1. Sb2Se2Te, freestanding sheet, -1.5% equibiaxial in-plane strain: DFT (PBEsol) energy relative to the unstrained structure 3.747 meV per atom, mean in-plane 2D stress (positive = tensile) -1.393 N/m
2. monoclinic Cr3FeLi2O8 in Cc, No. 9: PBE+U max. atomic spin moment ms 4.290 Bohr magnetons